Simulation summary

compound & space group & functional & result \\
\hline
KRhNpS3 & Cmcm & DFT (r2SCAN) & maximum integrated spin magnetization within an atomic sphere 3.07 Bohr magnetons \\
BaCuGdSeTe2 & No. 63 & r²SCAN+rVV10 & volume 29.0 Å³ per atom \\
Li2AgZnF8 & Cmmm & hybrid DFT (HSE06) & calculated band gap Eg 0.56 eV \\
AgCa2ScSe4 & No. 10 & DFT (r2SCAN) & m*_DOS (electrons) 1.4 m₀; effective density of states for electrons at T = 300 K 4.3e+19 cm⁻³; energy of the next conduction band above the lowest one 1.00 eV; hole effective mass mh* 0.60 m₀; hole DOS mass mdh 0.77 m₀; NV (300 K) 1.7e+19 cm⁻³ \\
CaHgSn & No. 186 & DFT (r2SCAN) & 400–700 nm absorption cross section per volume of a sphere in water in the small-particle limit 9.5 μm²/μm³; 700–1350 nm absorption cross section per volume of a sphere in water in the small-particle limit 2.4 μm²/μm³ \\
Li4Pt3O8 & R-3m & DFT (r2SCAN) & electron occupation of the 5d subshell per platinum atom 7.7; VBM-referenced center of mass of the occupied Pt 5d partial DOS -3.97 eV; electron occupation of the 2p subshell per oxygen atom 5.0; VBM-referenced center of mass of the occupied O 2p partial DOS -3.90 eV \\
HfRhRuTi & No. 99 & DFT (r2SCAN) & interband imaginary permittivity ε″ at 3 eV 20; interband imaginary permittivity ε″ at 5 eV 14 \\
Tl2CoI4 & P21/m & r²SCAN+U+rVV10 & VBM-referenced center of mass of the occupied I 5p partial DOS -1.49 eV \\
Ag2Zn4Ga & C2/m & DFT (r2SCAN) & mean Bader atomic volume of silver 19.1 Å^3; mean Bader atomic volume of zinc 14.8 Å^3; mean Bader atomic volume of gallium 15.0 Å^3 \\
Cu2Fe5O24P6 & No. 2 & r²SCAN+U & electron occupation of the 3d subshell per copper atom 9.2; VBM-referenced center of mass of the occupied Cu 3d partial DOS -2.64 eV; electron occupation of the 3d subshell per iron atom 5.7; VBM-referenced center of mass of the occupied Fe 3d partial DOS -6.41 eV; electron occupation of the 3p subshell per phosphorus atom 1.0; VBM-referenced center of mass of the occupied P 3p partial DOS -6.73 eV \\
CrPd12Pt3 & P4/mmm & DFT (r2SCAN) & plasma frequency 5.20 eV; Fermi velocity vF (rms) 3.32 ×10⁵ m/s; ρ0λ product 7.65 ×10⁻¹⁶ Ω m²; min. plasma freq. 4.77 eV; ωp,max 5.41 eV; ρ × λ (best axis) 7.14 ×10⁻¹⁶ Ω m² \\
Be2CsF8Zn & No. 148 & DFT (r2SCAN) & volume 14.4 Å³ per atom \\
Mg6Pd2Zn & No. 164 & DFT (r2SCAN) & interband imaginary permittivity ε″ at 0.5 eV 66; interband imaginary permittivity ε″ at 0.75 eV 43; interband imaginary permittivity ε″ at 1 eV 46; interband imaginary permittivity ε″ at 1.25 eV 21; interband imaginary permittivity ε″ at 1.5 eV 20; interband imaginary permittivity ε″ at 2 eV 18 \\
Bi3Zr4 & No. 220 & DFT (r2SCAN) & bare conduction-electron plasma energy Ep 2.32 eV; energy of the lowest plasmon mode 16.60 eV; absorptance averaged over the solar spectrum in the opaque limit 49 %; VLT (10 nm film) 31 %; interband ε2 averaged over 800–2500 nm 33 \\
Au2Ga2La & No. 139 & DFT (r2SCAN) & electron occupation of the 5d subshell per lanthanum atom 2.0; La 5d-band center vs. EF (occupied states) -2.42 eV; electron occupation of the 4f subshell per lanthanum atom 0.2; La 4f-band center vs. EF (occupied states) -1.79 eV; electron occupation of the 5d subshell per gold atom 9.5; Au 5d-band center vs. EF (occupied states) -5.22 eV \\
BaGa2TiO6 & C2/c & r²SCAN shifted to the HSE06 gap & optical absorption edge at 1 μm⁻¹ (direct transitions only) 5.02 eV; calculated excess of the optical onset over the energy gap 0.24 eV; optical absorption edge at 10 μm⁻¹ (direct transitions only) 5.82 eV; direct optical absorption coefficient α at λ = 589 nm 0.00 per μm; theoretical maximum power conversion efficiency of a 0.5 μm thick solar cell from direct absorption 0.0 % \\